Formula & Symmetry & System & Theory & Result \\
\hline
hafnium niobium molybdenum boride HfNb$_2$MoB$_4$ & C2/m & - & r²SCAN & DOS near E$_F$ (about ±0.4 eV) 0.244 states/eV per atom \\
V4Ru8Ga3Si & Pmmm & - & PBEsol & DOS near E$_F$ (about ±0.4 eV) 0.560 states/eV per atom; mixing energy relative to VRu$_2$Ga and VRu$_2$Si in the P42/mmc structure -1.031 meV/atom \\
As3 Ga1 In3 N1 & P1 & $\mathrm{Si_{Ga}}$, 1 in 4 & PBEsol & DOS near E$_F$ (about ±0.4 eV) 0.123 states/eV per atom \\
Hf$_2$TaAu intermetallic & P4/mmm & $\mathrm{Mn_{Ta}}$, 1 in 8 & PBEsol & DOS near E$_F$ (about ±0.4 eV) 0.927 states/eV per atom \\